Compound, Case, experiment, Theory, Refractive index at 589 nm with excitons
GaN, applied [11-20]–[1-100] shear of +2.25%, "unstrained GaN (P63mc): refractive index = 2.29 (300 K, infrared)", HSE06+BSE, 2.461